DFT results

TeSe2, S substituting for Se in a sheet, 1 in 24 by HSE06 (remark: doubtful: it includes the strain energy of another functional's geometry) -> substitutional energy 0.16 eV
LaCoC2 (space group Cc), (010) surface, 5.4 Å film by r2SCAN+rVV10 -> valence band maximum below the vacuum level 2.92 eV
rock-salt CeO, (001)-oriented surface, slab thickness = 7.4 Å by HSE06 -> calculated band-gap energy 0.00 eV
ordered Sn<sub>0.125</sub>Ge<sub>0.125</sub>Si<sub>0.75</sub> (space group No. 156), Al<sub>Ge</sub>, sublattice concentration 1/4 by PBEsol -> substitutional energy 0.52 eV